Within ωB97M-V//r²SCAN+rVV10, the etch step (*N)2(*NH)Si(NH2) + HF(g) → (*N)(*NH)SiF(NH2) + *NH (HF breaking the Si-N back bond (to *N)) on β-Si3N4(0001) with 6.0 NH2 and 6.0 NH per nm² (1.50 nm² cell) (remark: not checked against measurements) is found to have an adsorption energy before reaction (negative if bound) of -0.68 eV.

Within CCSD(T)//ωB97X-D3(BJ), the gas-phase dissociative electron attachment e⁻ + SiI(OMe) → Si(OMe) + I⁻ (remark: not checked against measurements) is found to have a thermochemical threshold energy at 0 K of 0.14 eV.